Computed values

crystal  case  theory  remark  result
cubic BN  zinc interstitial (Zn<sub>i</sub>), charge +2, defect conc. 1E20 cm-3, w/o free-carrier scattering  PBEsol (partly with r²SCAN force constants) + T-matrix and Boltzmann transport  the same calculation in r2SCAN missed its lab check on dopants that give free carriers; the defect's scattering is probably a little low; from a small supercell, whose images affect the defect strongly  reduction in lattice thermal conductivity at 300 K 70 %; defect contribution to the thermal resistivity at 300 K 2.6 m K/kW
polar orthorhombic (Pca21) Hf<sub>0.5</sub>Zr<sub>0.5</sub>O<sub>2</sub> with Ti on 6.25% of the cation sites  (111) film, -1% biaxial strain, one Hf<sub>15</sub>Zr<sub>15</sub>Ti<sub>2</sub>O<sub>64</sub> SQS, lowest-barrier unconstrained switching path found, 32 f.u.  r²SCAN+rVV10  -  V<sub>TS</sub> per cation 33.09 Å³; calculated band gap E<sub>g</sub> (at the transition state) 3.46 eV
isolated Ti atom on a suspended pristine 1T-TiS<sub>2</sub> monolayer  -  rev-vdW-DF2 on r²SCAN+rVV10 geometries  the same calculation in r2SCAN+rVV10 missed its lab check  E<sub>b</sub> at the lowest-energy site, relative to the free atom (positive = bound) 5.93 eV; transition-state energy for penetration relative to the free atom -4.24 eV
am-HfO<sub>2</sub> with 6.7 F per nm² of surface  top Hf atom (originally bonded to 5 F and 1 O) carrying 2 Me2amd (the surface has 2 F fewer; Me2amd = N,N'-dimethylacetamidinate), in-plane supercell area: 1.19 nm2  r²SCAN+rVV10  a state may be metastable; crowded by its periodic images; one patch of a glass that a learned potential made; the surface is metastable, as it has a lower form  net Bader charge on the Hf atom 2.72 e; summed ligand Bader charge -1.13 e; outward atomic displacement of Hf 0.24 angstrom; bond length from the Hf atom to its nearest bonded surface atom 1.96 angstrom; remaining surface coordination of the Hf atom, ligands excluded 4